Simulation summary

HF + SiH2(OH)(SbH2) → SiH2F(OH) + SbH3 (in water) (undissociated molecules at 1 mol/L in pure water, no explicit solvent) was studied in LC-ωPBE-D3(BJ)/SMD//B3LYP-D4 (remark: checked against only a few measurements; the continuum hydrates HF too weakly), where its ΔrG(25 °C) equals -110.1 kJ/mol. HF + SiF3(GeH3) → SiF4 + GeH4 (in water) (undissociated molecules at 1 mol/L in pure water, no explicit solvent) was studied in ωB97M-V/SMD//B3LYP-D4 (remark: checked against only a few measurements; the continuum hydrates HF too weakly), where its ΔrG(25 °C) equals -112.9 kJ/mol and its ΔE_elec of reaction equals -106.6 kJ/mol. H2O + GeH3(GeH3) → GeH4 + GeH3(OH) (in water) (undissociated molecules at 1 mol/L in pure water, no explicit solvent) was studied in PBE0-D3(BJ)/SMD//B3LYP-D4 (remark: checked against only a few measurements), where its ΔrG(25 °C) equals 15.5 kJ/mol. the reaction H2O + [Si(O)(OH)2(OSiH3)]⁻ → SiH3(OH) + [Si(O)(OH)3]⁻ in aqueous solution (undissociated molecules at 1 mol/L in pure water, no explicit solvent) was studied in ωB97M-V/SMD//B3LYP-D4 (remark: checked against only a few measurements), where its ΔrG(25 °C) equals 6.8 kJ/mol and its ΔE_elec of reaction equals 21.6 kJ/mol. H3PO4 + V(O)(OH)2(OV(O)(OH)2) → V(O)(OH)2(OP(O)(OH)2) + V(O)(OH)3 (aqueous phase) (undissociated molecules at 1 mol/L in pure water, no explicit solvent) was studied in r2SCAN-D4/SMD//B3LYP-D4 (remark: checked against only a few measurements), where its ΔrG(25 °C) equals 9.0 kJ/mol. the solution reaction H2O2 + W(O)2(OH)(OW(O)2(OH)) → W(O)2(OH)2 + W(O)2(OH)(OOH) (solvent: water) (undissociated molecules at 1 mol/L in pure water, no explicit solvent) was studied in ωB97M-V/C-PCM//B3LYP-D4 (remark: checked against only a few measurements), where its ΔrG(25 °C) equals 10.6 kJ/mol. Within PBE0-D3(BJ)/SMD//B3LYP-D4, HF + Si(OH)(SiH3)2(SnH3) → SiF(OH)(SiH3)(SnH3) + SiH4 (in water) (undissociated molecules at 1 mol/L in pure water, no explicit solvent) (remark: checked against only a few measurements; the continuum hydrates HF too weakly) is found to have a ΔrG(25 °C) of -106.6 kJ/mol. the solution reaction H2O + Si(OH)3(OHf(OH)3) → Si(OH)4 + Hf(OH)4 (solvent: water) (undissociated molecules at 1 mol/L in pure water, no explicit solvent) was studied in ωB97M-V/SMD//B3LYP-D4 (remark: checked against only a few measurements), where its ΔrG(25 °C) equals 15.2 kJ/mol and its ΔE_elec of reaction equals 33.4 kJ/mol. the aqueous-phase process H3PO4 + SiH(OH)(SiH3)2 → H2O + P(O)(OH)2(OSiH(SiH3)2) (undissociated molecules at 1 mol/L in pure water, no explicit solvent) was studied in ωB97M-V/SMD//B3LYP-D4 (remark: checked against only a few measurements), where its ΔrG(25 °C) equals 2.0 kJ/mol and its ΔE_elec of reaction equals -19.8 kJ/mol. Within PBE0-D3(BJ)/SMD//B3LYP-D4, H2O + Te(GeH3)(GeH2OH) → TeH(GeH3) + GeH2(OH)2 (in water) (undissociated molecules at 1 mol/L in pure water, no explicit solvent) (remark: checked against only a few measurements) is found to have a ΔrG(25 °C) of 28.8 kJ/mol. Within PBE0-D3(BJ)/SMD//B3LYP-D4, the aqueous reaction H11N7Si4 (SMILES N[Si]12N[SiH]3N[SiH](N[SiH](N3)N1)N2) + H3PO4 → H14N7O4PSi4 (SMILES N[SiH]1N[SiH]2N[SiH](N1)N[Si](N)(OP(=O)(O)O)N2) (undissociated molecules at 1 mol/L in pure water, no explicit solvent) (remark: checked against only a few measurements) is found to have a ΔrG(25 °C) of -139.0 kJ/mol. the aqueous reaction HF + SiH(OH)(NH2)(SiH3) → SiF(OH)(NH2)(SiH3) + H2 (undissociated molecules at 1 mol/L in pure water, no explicit solvent) was studied in ωB97M-V/C-PCM//B3LYP-D4 (remark: checked against only a few measurements), where its ΔrG(25 °C) equals -130.3 kJ/mol.